r2SCAN predicts that a (110)-oriented ZrPd2 surface (I4/mmm) (outermost layer ZrPd2, subsurface ZrPd2) has a half the trace of the surface stress tensor (tensile positive) of 1.2 N/m.
r²SCAN+rVV10 gives a (101)-oriented BaPd2Sb2 surface (I4/mmm) (outermost layer a half layer of Ba, subsurface Pd) a half the trace of the surface stress tensor (tensile positive) of 0.9 N/m.
r2SCAN gives a (101)-oriented D023 Pd3In surface (outermost layer a half layer of Pd, subsurface Pd, Pd and In) a half the trace of the surface stress tensor (tensile positive) of 1.1 N/m.
r2SCAN gives a (101)-oriented Cu2BeSiSe4 surface (I-42m) (outermost layer a half layer of Be, subsurface Se) a half the trace of the surface stress tensor (tensile positive) of -0.3 N/m.
r2SCAN predicts that a (100)-oriented WMo surface (Fd-3m) (outermost layer a half layer of WMo, subsurface WMo) has a half the trace of the surface stress tensor (tensile positive) of 3.3 N/m.
r2SCAN predicts that a (10-10)-oriented Ni2Pt7 surface (P-31m) (outermost layer NiPt2, subsurface 3 Pt) has a half the trace of the surface stress tensor (tensile positive) of 1.3 N/m.
r²SCAN+rVV10 gives a (11-20)-oriented Mg4TeSe3 surface (R3m) (outermost layer Mg4TeSe3, subsurface Mg4TeSe3) a half the trace of the surface stress tensor (tensile positive) of 0.2 N/m.
r2SCAN gives a (110)-oriented MgMo2Si2 surface (P4/mbm) (outermost layer a half layer of Mg, subsurface Mo) a half the trace of the surface stress tensor (tensile positive) of 1.4 N/m.
r2SCAN gives the (010) surface of BaVN2 (Cmce) (ending in Ba over N) a half the trace of the surface stress tensor (tensile positive) of 1.0 N/m.
r2SCAN gives the (51-1) surface of PtIn (C2/m) (ending in PtIn2 over Pt) a half the trace of the surface stress tensor (tensile positive) of 1.7 N/m.
r2SCAN gives a (112)-oriented SmAu2Al2 surface (P4/nmm) (outermost layer AuAl, subsurface Sm2Au2Al2) a half the trace of the surface stress tensor (tensile positive) of 1.0 N/m.
r2SCAN gives the (110) surface of Ni5O6 (C2/m) (ending in O over Ni) a half the trace of the surface stress tensor (tensile positive) of 0.7 N/m.